Crystal	Symmetry	Case	Method	Remark	Result
baddeleyite (zirconium oxide)	-	oxygen-site sulfur, q = +3, S = 1/2, 3-fold coordinated O site with a mean Zr–O distance of 2.09 Å, approximate C1 symmetry	PBEsol on HSE06 geometries	this charge is never the stable one	total net spin on oxygen atoms 0.47 electrons; total net spin on sulfur atoms 0.47 electrons; total net spin on zirconium atoms 0.06 electrons
rutile titania	P4$_2$/mnm	titanium-site tungsten, charge q = 0, electron spin 1, symmetry ≈ Cs	PBEsol on HSE06 geometries	-	total net spin on oxygen atoms 0.17 electrons; total net spin on titanium atoms 1.42 electrons; total net spin on tungsten atoms 0.41 electrons
antiferrodistortive strontium titanium oxide	-	titanium-site technetium, charge state +2, total spin 1/2, approximate point group C1	DD-PBE0 on HSE06 geometries	some of the distortion may be the host's own	total net spin on oxygen atoms 0.28 electrons; total net spin on strontium atoms 0.01 electrons; total net spin on technetium atoms 0.69 electrons; total net spin on titanium atoms 0.02 electrons
cubic yttrium(III) oxide	-	yttrium-site antimony, q = -3, S = 1/2, 6-fold coordinated Y site with a mean O–Y distance of 2.28 Å, approximate C2 symmetry	r2SCAN on HSE06 geometries	this charge is never the stable one	total net spin on oxygen atoms 0.38 electrons; total net spin on antimony atoms 0.50 electrons; total net spin on yttrium atoms 0.12 electrons